According to PET-MAD-S 1.6 (machine-learned potential), NiAs-type ScTe (-2% uniaxial strain along [1-100]) has a lowest optical-branch frequency at the BZ center (negative for an imaginary mode) of 119.3 cm^-1.